Computed values

Formula; Theory; Remark; Result
CuAlTe2(110) (I-42d) covered by CuI(110) (F-43m), fit 2; r²SCAN+rVV10 with HSE06 band edges; this method missed its lab check; "VBO (CuI − CuAlTe2) -0.09 eV; CBO (CuI − CuAlTe2) 0.36 eV"
SnNb2O6(001) (C2/c) covered by SiO2(101) (I-42d); r²SCAN+rVV10 with HSE06 band edges; -; "VBO (SiO2 − SnNb2O6) -2.92 eV; CBO (SiO2 − SnNb2O6) 2.43 eV"